Computed values

Calculations on BaCaGe [Pnma] with r2SCAN meta-GGA (remark: without LO-TO splitting) yield a highest optical phonon frequency at Γ of 181 cm-1. With r2SCAN meta-GGA, we obtain for CuBSeS [I212121] (at 300 K) a lattice contribution to the thermal conductivity parallel to a of 6.2 W/m-K, a phonon thermal conductivity along b of 6.5 W/m-K and a κL along c of 8.0 W/m-K.